Calculated properties

crystal & system & method & remark & result \\
\hline
methylated amorphous SiO2 (a model of SiOCH), with 2.8 Si-CH3 and 1.4 OH per nm² & reaction Ru(tmm)(CO)3 → Ru(tmm)(CO)2* + CO (Ru(tmm)(CO)3 = tricarbonyl(trimethylenemethane)ruthenium) at a full inhibitor layer of (dimethylamino)dimethyl(3,3,3-trifluoropropyl)silane (bound by SiMe2(C2H4CF3)(NMe2) + H* → SiC5H10F3* + C2H7N; 0.7 per nm²), 1.45 nm² cell & r2SCAN+rVV10 & not checked against measurements; one patch of a glass that a learned potential made; the slab may have a lower form & transition-state energy referenced to the reactants at infinite separation 1.34 eV; E$_a$ from the adsorbed state 1.94 eV; shift of the transition-state energy by the inhibitor, inhibited less uninhibited surface, each at its best site 0.14 eV; final-state energy with products adsorbed, relative to reactants at infinite separation 1.30 eV; reaction energy between isolated reactants and isolated products 1.49 eV \\
bare (110) face of tungsten & reaction AlMe3 → C3H8Al* + H* (by C-H scission; AlMe3 = trimethylaluminium) at a full inhibitor layer of acetic acid (bound by AcOH → C2H3O2* + ½ H2; 7.4 per nm²), 1.48 nm² cell & rev-vdW-DF2//r2SCAN+rVV10 & not checked against measurements; the inhibitors move aside, over an unknown barrier & transition-state energy referenced to the reactants at infinite separation 2.67 eV; E$_a$ from the adsorbed state 3.74 eV; shift of the transition-state energy by the inhibitor, inhibited less uninhibited surface, each at its best site 4.08 eV; final-state energy with products adsorbed, relative to reactants at infinite separation 2.41 eV \\
organosilicate glass (SiCOH) with 25% of the bridging O atoms replaced by CH$_2$ (Si$_{32}$C$_{16}$O$_{48}$H$_{32}$ supercell) & reaction Si-O + NH3 → Si-NH2 + H-O of one molecule with one Si-O bond, mean over 3 typical bonds & PBE0-D3(BJ) on r2SCAN+rVV10 geometries & barely checked against measurements; the glass is a bond-switching model; probably about 0.2 eV too low, to judge by coupled cluster on molecules & reaction barrier measured from the free molecule and the empty glass 2.03 eV; E$_a$ (from the molecule's lowest state next to the bond) 2.20 eV \\
hydrogenated amorphous silicon nitride (SiN:H) with 20% H (modelled as Si44N62H26) & reaction Si-H + HF → Si-F + H2 of one molecule with one Si-H bond, lowest found in a search over such bonds & r2SCAN+rVV10 & barely checked against measurements; the glass is a bond-switching model; probably about 0.2 eV too low, to judge by coupled cluster on molecules & reaction barrier measured from the free molecule and the empty glass 0.41 eV \\
amorphous Si3N4 with 4.3 NH2 and 4.3 NH per nm² & reaction [C5H7O2]* + RuCpEt(CO)2 → [C5H7O2]Ru(C5H5)Et(CO)* + CO (RuCpEt(CO)2 = dicarbonyl(cyclopentadienyl)(ethyl)ruthenium) at a full inhibitor layer of acetylacetone (enol) (bound by Hacac + NH2* → C5H7O2* + NH3; 3.4 per nm²), 1.16 nm² cell & r2SCAN+rVV10 & not checked against measurements; an unconfirmed saddle; its edge-sharing tetrahedra may be unusually reactive; one patch of a glass that a learned potential made; the slab has a lower form & transition-state energy referenced to the reactants at infinite separation 1.58 eV; E$_a$ from the adsorbed state 2.25 eV \\
pristine (100) surface of TiN & reaction Ru(chd)(CO)3 → Ru(chd)(CO)2* + CO* (Ru(chd)(CO)3 = tricarbonyl(1,3-cyclohexadiene)ruthenium) at a full inhibitor layer of butylphosphonic acid (bound by BuPO3H2 → PC4H10O3* + ½ H2; 5.6 per nm²), less one molecule per cell,, 1.78 nm² cell & optB88-vdW//r2SCAN+rVV10 & not checked against measurements; from a constrained structure, not a true saddle & transition-state energy referenced to the reactants at infinite separation 3.85 eV; E$_a$ from the adsorbed state 4.61 eV; shift of the transition-state energy by the inhibitor, inhibited less uninhibited surface, each at its best site 4.60 eV \\
bare (0001) face of ruthenium & reaction Hf(MeCp)2Me(OMe) → Hf(MeCp)2(OMe)* + Me* (Hf(MeCp)2Me(OMe) = methoxo(methyl)bis(methylcyclopentadienyl)hafnium) at a full inhibitor layer of butylphosphonic acid (bound by BuPO3H2 → PC4H10O3* + ½ H2; 5.7 per nm²), 1.57 nm² cell & optB88-vdW//r2SCAN+rVV10 & not checked against measurements; a surface atom is drawn up, over an unknown barrier; the reference layer relaxed to a lower form; the top may be a constrained point on the way into the layer & transition-state energy referenced to the reactants at infinite separation 6.33 eV; shift of the transition-state energy by the inhibitor, inhibited less uninhibited surface, each at its best site 7.64 eV \\
bare (111) face of copper & reaction Ru(dmbd)(CO)3 → Ru(dmbd)(CO)2* + CO* (Ru(dmbd)(CO)3 = tricarbonyl(2,3-dimethylbutadiene)ruthenium) at a full inhibitor layer of pyridine (bound by pyridine → C5H4N* + ½ H2; 4.7 per nm²), 1.48 nm² cell & optB88-vdW//r2SCAN+rVV10 & not checked against measurements; from a constrained structure, not a true saddle & transition-state energy referenced to the reactants at infinite separation 2.63 eV; E$_a$ from the adsorbed state 3.28 eV \\
amorphous HfO$_2$ with 6.7 OH per 100 Å² of surface & reaction [C4H9S]* + HfCp2Cl2 → Cl* + [C4H9S]Hf(C5H5)2Cl (HfCp2Cl2 = dichlorobis(cyclopentadienyl)hafnium) at a full inhibitor layer of butanethiol (bound by BuSH + OH* → C4H9S* + H2O; 3.3 per nm²), 1.19 nm² cell & ωB97M-V//r2SCAN+rVV10 & not checked against measurements; an unconfirmed saddle; one patch of a glass that a learned potential made & transition-state energy referenced to the reactants at infinite separation -0.28 eV; E$_a$ from the adsorbed state 0.69 eV \\
amorphous Al$_2$O$_3$ with 7.2 OH per 100 Å² of surface & reaction O-H* + Ru(tmm)(CO)3 → O-Ru(CO)3(tmm·H)* (Ru(tmm)(CO)3 = tricarbonyl(trimethylenemethane)ruthenium) at a full inhibitor layer of aniline (bound by aniline + OH* → C6H6N* + H2O; 4.5 per nm²), less one molecule per cell,, 1.11 nm² cell & HSE06-D3(BJ)//r2SCAN+rVV10 & not checked against measurements; a surface atom is drawn up, over an unknown barrier; from a constrained structure, not a true saddle; one patch of a glass that a learned potential made; the slab has a lower form & transition-state energy referenced to the reactants at infinite separation 3.46 eV; E$_a$ from the adsorbed state 4.00 eV; shift of the transition-state energy by the inhibitor, inhibited less uninhibited surface, each at its best site 2.80 eV \\
amorphous SiBCN with 8% H (modelled as Si28B24N54C8H10) & reaction Si-N + H2O → Si-OH + H-N of one molecule with one Si-N bond, mean over 3 typical bonds & rev-vdW-DF2 on r2SCAN+rVV10 geometries & barely checked against measurements; the glass is a bond-switching model; this glass's gap and easiest reactions may be those of defects; probably about 0.2 eV too low, to judge by coupled cluster on molecules; many such bonds gave no path; at some sites the attacked bond doesn't fully break & reaction barrier measured from the free molecule and the empty glass 1.89 eV \\
amorphous Ta$_2$O$_5$ with 4.7 OH per 100 Å² of surface & reaction MoO2Br2 → MoO2Br* + Br*, 1.27 nm² cell & r2SCAN+rVV10 & this method missed its lab check on barriers; a higher saddle may lie on the way; one patch of a glass that a learned potential made; other bonds change too; the saddle may be that of another motion; the slab has a lower form & transition-state energy referenced to the reactants at infinite separation -1.44 eV \\
bare (110) face of molybdenum & reaction Hf(NMe2)4 → C8H23HfN4* + H* (by C-H scission; Hf(NMe2)4 = tetrakis(dimethylamido)hafnium) at a full inhibitor layer of aniline (bound by aniline → C6H6N* + ½ H2; 2.6 per nm²), less one molecule per cell,, 1.54 nm² cell & r2SCAN+rVV10 & not checked against measurements & transition-state energy referenced to the reactants at infinite separation -0.64 eV; E$_a$ from the adsorbed state 0.47 eV; shift of the transition-state energy by the inhibitor, inhibited less uninhibited surface, each at its best site 2.60 eV; final-state energy with products adsorbed, relative to reactants at infinite separation -1.80 eV \\
H-free a-SiO_xC_y with 9 at.% C (cell composition Si$_{42}$C$_{10}$O$_{64}$) & reaction Si-O + H2 → Si-H + H-O of one molecule with one Si-O bond, at one 1.61 Å bond picked as typical, with the attacked Si bonded to 4 O, and the leaving O to 2 Si at an angle of 129° to the bond & PBE0-D3(BJ) on r2SCAN+rVV10 geometries & barely checked against measurements; the glass is a bond-switching model; probably about 0.2 eV too low, to judge by coupled cluster on molecules; the attacked bond doesn't fully break & reaction barrier measured from the free molecule and the empty glass 2.56 eV; E$_a$ (from the molecule's lowest state next to the bond) 2.29 eV \\
a-Y$_2$Si$_2$O$_7$ & reaction Y-O + H2O → Y-OH + H-O of one molecule with one Y-O bond, at one 2.19 Å bond picked as typical, with the attacked Y bonded to 7 O, and the leaving O to 1 Si and 2 Y at angles of 108° and 141° to the bond & rev-vdW-DF2 on r2SCAN+rVV10 geometries & barely checked against measurements; a learned potential made the glass; other bonds change too; probably about 0.2 eV too low, to judge by coupled cluster on molecules; the search is unsure in glasses with a metal; the attacked bond doesn't fully break & reaction barrier measured from the free molecule and the empty glass 0.81 eV; E$_a$ (from the molecule's lowest state next to the bond) 0.28 eV \\